Simulation summary

[DFT-r2SCAN] one added water molecule (whole or as two hydroxyls) in amorphous In-Ga-Zn oxide (In:Ga:Zn = 1:4:1), charge 0, as two hydroxyls, with O bonded to Ga at 1.90 Å, Zn at 2.08 Å, In at 2.38 Å, and O bonded to Zn at 1.96 Å, Zn at 2.11 Å, In at 2.28 Å (remark: a learned potential made the glass): highest harmonic wavenumber of the defect's atoms, with the host held = 3495 cm-1, mean Bader charge of that O = -1.29 e
[PBEsol on r2SCAN+rVV10 geometries] isolated slab with 6 metal-atom layers built from bulk ferroelectric Pca21 HfO2 in the (001) orientation, polar axis c, 1×2 cell, with 2 × (OH⁻ added on the positive face and H⁺ added on the negative face), doped with 1 Ta for Hf and 1 N for O per 52 Å² cell, dopants in the middle layers (remark: not checked against measurements; sensitive to the arrangement of H; its sign can depend on which middle layer the dopants took): change on doping in the vacuum-level step (polarization's positive face minus polarization's negative face) = -0.12 eV
[HSE06 on r2SCAN geometries] amorphous In-Ga-Zn oxide (In:Ga:Zn = 1:1:2), Ga atom (bonded to 4 O; 3.85 Å from the defect) at an O vacancy (charge 0; the missing O was bonded to 1 In, 1 Ga and 2 Zn; nearest metals Zn at 1.6 Å, In at 1.9 Å, Zn at 2.3 Å, Ga at 2.5 Å and Zn at 3.2 Å) (remark: such values missed their lab check; a learned potential made the glass; it may ionize in a larger cell; includes a lasting rearrangement of the glass): quadrupole coupling C_Q of ⁷¹Ga = 12.7 MHz
[transition-state theory with Eckart tunneling on ωB97M-V//ωB97X-D3(BJ)] the gas-phase oxidative addition Rh(C2H4)(acac) + H2O → RhH(C2H4)(acac)(OH), acac: acetylacetonate (remark: this method missed its lab check on rates; may be far slower at low pressure): log10 of the reaction probability per collision (100 °C, high-pressure limit) = -7.1, log10 of the reaction probability per collision (200 °C, high-pressure limit) = -6.6, log10 of the reaction probability per collision (300 °C, high-pressure limit) = -6.3, log10 of the reaction probability per collision (400 °C, high-pressure limit) = -6.0
[r2SCAN with semicore states] amorphous In-Ga oxide (In:Ga = 1:1), In atom (bonded to 6 O at 2.12 to 2.55 Å), defect-free, quenched sample 1 (remark: such values missed their lab check, which had only other elements; a learned potential made the glass): quadrupole coupling C_Q of ¹¹⁵In = -225 MHz
[LAK on r2SCAN geometries] low-density a-InGaZnO4 (ρ = 5.53 g/cm³), H atom (of a hydroxyl; nearest O at 0.982 and 1.89 Å; its O has In at 2.13 Å (which has 5 O), In at 2.16 Å (6 O)) at interstitial H (charge -1; as a hydroxyl; nearest metals Zn at 2.3 Å, In at 2.5 Å, In at 2.6 Å, In at 3.0 Å and Ga at 3.5 Å) (remark: such values missed their lab check, which had only other elements; a learned potential made the glass; metals trap two of the electrons, and in HSE06 such forms are almost never as stable as charge +1; includes a lasting rearrangement of the glass): quadrupole coupling C_Q of ²H = 0.240 MHz, field-gradient asymmetry η = 0.03
[transition-state theory on ωB97M-V//r2SCAN+rVV10] amorphous Si3N4 with 4.3 NH2 and 4.3 NH per nm², bis(2,4-dimethylpentadienyl)ruthenium adsorbed, 1.16 nm² cell (remark: not checked against measurements; one patch of a glass that a learned potential made; the slab has a lower form): Arrhenius activation energy of molecular desorption (250 °C) = 0.91 eV, log10 of the rate constant of molecular desorption in s⁻¹ (150 °C) = 6.9, log10 of the rate constant of molecular desorption in s⁻¹ (250 °C) = 9.0, log10 of the rate constant of molecular desorption in s⁻¹ (350 °C) = 10.3, log10 of the rate constant of molecular desorption in s⁻¹ (450 °C) = 11.3
[LC-ωPBE-D3(BJ)/SMD//B3LYP-D4] Si-Si bond-breaking attack of HF2⁻(aq) on the SiH(OH)2-SiH3 cluster model of silicon, explicit solvation by 3 further H2O, 1 mol dm⁻³ etchant, by an associative mechanism (remark: this method missed its lab check): Gibbs energy of the reactant complex relative to the separated reactants (25 °C) = 13.5 kJ/mol, Gibbs energy of the first transition state relative to the separated reactants (Si-F forms, 25 °C) = 53.9 kJ/mol, Gibbs energy of the first intermediate relative to the separated reactants (adduct, 25 °C) = 33.1 kJ/mol, Gibbs energy of the second transition state relative to the separated reactants (Si-Si breaks, 25 °C) = 77.2 kJ/mol, Gibbs energy of the second intermediate relative to the separated reactants (with the bond broken and a new group on the center, 25 °C) = 52.6 kJ/mol, Gibbs energy of the third transition state relative to the separated reactants (H transfer, 25 °C) = 56.5 kJ/mol
[ωB97M-V/SMD//B3LYP-D4 with no outer waters] dication [Cu(C2H8N2)2(H2O)2]²⁺ in water, octahedral, doublet, ligand bound by 4 amine N; ligand, in any protonation state: ethylenediamine: HOMO energy = -9.213 eV, LUMO energy (may be a diffuse state) = 0.051 eV, continuum solvation energy = -791.3 kJ/mol, dipole moment (about the center of mass) = 3.38 D
[DFT-r2SCAN] Ir (Fm-3m), in shear on (111) along [11-2], other stresses relaxed (remark: past the first instability in r2SCAN): stiffness of the softest long-wavelength acoustic wave (at 12.2% shear strain) = 57.8 GPa
[DFT-r2SCAN] amorphous multicomponent oxide with In, Ga and Zn cations in a mole ratio of 4:1:1, O atom (bonded to 4 In; 1.81 Å from the defect) at an O vacancy holding one H (charge -1; as H on metal; the missing O was bonded to 4 In; nearest metals Ga at 1.7 Å, In at 1.7 Å, In at 1.8 Å, In at 3.2 Å and Zn at 3.6 Å) (remark: such values missed their lab check; a learned potential made the glass; it may ionize in a larger cell; metals trap two of the electrons, and in HSE06 such forms are almost never as stable as charge +1): quadrupole coupling C_Q of ¹⁷O = -3.04 MHz, field-gradient asymmetry η = 0.63
[DFT (LDA)] polar orthorhombic (Pca21) ZrO2 with Sr on 6.25% of the cation sites and compensating vacancies on 3.12% of the O sites, zero external stress, random alloy modelled by one Zr30Sr2O62 SQS (remark: not checked against measurements): calculated band gap (counting any defect levels) = 3.5 eV
[r2SCAN-D4/SMD//B3LYP-D4] wet-chemical oxidation of the Ge–Ge bond in the germanium model GeH2(OH)-GeH3 with aqueous H2O2 as the oxidant, explicit solvation by 3 further H2O, 1 mol/L etchant, a pathway other than the lowest identified, oxidation proceeding in one step (remark: this method missed its lab check; ωB97M-V's barriers for Ge and SiGe are far above those from measured etch rates): Gibbs energy barrier at 25 °C (largest rise from the reactants or any minimum reached first) = 98.7 kJ/mol
[HSE06 on r2SCAN geometries] GaN (gallium mononitride) (P63mc, No. 186), threading edge (a-type) dislocation, Burgers vector 1/3⟨11-20⟩, line along [0001], glide plane (1-100), core structure: 8 ring, dipole array with cores 18 Å apart (remark: not checked against measurements): line energy (core and elastic parts) = 2.457 eV/Å
[r2SCAN+rVV10] clean (110) facet of W, reaction Mo(CO)6 → Mo(CO)6* (between the inhibitors) at a full inhibitor layer of bis(dimethylamino)dimethylsilane (bound by SiMe2(NMe2)2 → SiC4H12N* + C2H6N*; 1.3 per nm²), cell footprint 1.48 nm² (remark: not checked against measurements; the inhibitors move aside, over an unknown barrier): reaction energy (from the separated reactants to the adsorbed products) = -3.32 eV
[DFT-PBEsol] zincblende AlN with 4.17% Sc cation substitution, zero external stress, random alloy modelled by one Al46Sc2N48 SQS (remark: not checked against measurements): energy relative to the wurtzite phase = 50.4 meV per formula unit
[r2SCAN on r2SCAN+rVV10 geometries] hydroxylated m-HfO2(-111) slab with 2.3 singly coordinated and 2.3 bridge-bonded OH groups per nm² of surface, C atom (bonded to H and 2 N; C-N 1.33 to 1.34 Å) of intact adsorbed 1,2,4-triazole, θ = 0.76 nm⁻²: Bader charge of C (ground state) = 1.09 e, Bader charge of C (with the core hole, counting its charge) = -0.19 e, adsorbate's gain of Bader electrons with the core hole (which overstates the charge transfer) = 0.13
[HSE06//r2SCAN+rVV10] bixbyite In2O3(111) with 3.4 bridging OH nm⁻², after F substitution of 3.4 OH nm⁻², simulation cell with a 1.78 nm² cross-section parallel to the surface: highest occupied level of the slab (relative to vacuum) = -7.96 eV, lowest unoccupied level of the slab (relative to vacuum) = -5.22 eV
[DFT-r2SCAN] additional Bi atom in organosilicate glass (SiCOH) with a 25% fraction of CH2 bridging groups, total cell charge -1, mean over cells of the lowest-energy site (remark: this method missed its lab check; the glass is a bond-switching model): distance from Bi to its nearest atom = 1.80 Å
[DFT-HSE06] N vacancy in the near-interface region of a SiO2/Si3N4 heterostructure, within a-Si3N4, 4.6 Å beyond interface 1, first shell of 3 Si (remark: one site in one model; this method missed its lab check): effective correlation energy U (charge -1) = 0.82 eV
[DFT-r2SCAN] rhombohedral InGaZnO4 (R3m) with Zr substituting for 25% of the Ga (3.1×10²¹ dopants per cm³), periodically doped crystal, Ga and Zn segregated by layer, neutral dopants, cell held at the pristine r2SCAN size and shape, no spin-orbit interaction (remark: the same calculation in HSE06 missed its lab check): calculated change in the band gap (undoped host with as many electrons in jellium) = -0.003 eV, rise of the absorption edge (undoped host with as many electrons in jellium) = 1.999 eV, optical effective mass (undoped host with as many electrons in jellium) = 0.656 m_e, unscreened plasma energy (undoped host with as many electrons in jellium) = 2.54 eV
[PBEsol on r2SCAN geometries] CuAl2 (copper dialuminide) (I4/mcm, No. 140), Na incorporated on the Al sublattice (remark: not checked against measurements): solution energy (against bulk Na and bulk Al) = 1.20 eV
[HSE06 on r2SCAN geometries] amorphous multicomponent oxide with In, Ga and Zn cations in a mole ratio of 2:3:1, In atom (neighbours O at 2.07, 2.13, 2.13, 2.19 and 2.48 Å; nearest metal Ga at 3.09 Å; 4.04 Å from the defect) at an O vacancy holding two H (charge +1; as H2; the missing O was bonded to 1 In, 2 Ga and 1 Zn; nearest metals Ga at 2.1 Å, Ga at 2.3 Å, In at 2.4 Å, Zn at 2.8 Å and Ga at 3.4 Å) (remark: not checked against measurements; a learned potential made the glass; this method's Ga and In couplings were 30 to 70% too small in two measured radicals; the isotropic part lacks core polarization; this form is never the stable one in HSE06): isotropic ¹¹⁵In hyperfine coupling = 83.0 MHz, principal ¹¹⁵In hyperfine value (smallest in size) = 82.0 MHz, principal ¹¹⁵In hyperfine value (middle in size) = 82.0 MHz, principal ¹¹⁵In hyperfine value (largest in size) = 84.0 MHz
[r2SCAN+rVV10] one Pt atom on free-standing monolayer 1T-PtSe2 with one Pt vacancy, where it lands from above, in a periodic sheet of 47 atoms: highest filled level relative to the vacuum (on the atom's side) = -5.21 eV, lowest empty level relative to the vacuum (on the atom's side) = -4.67 eV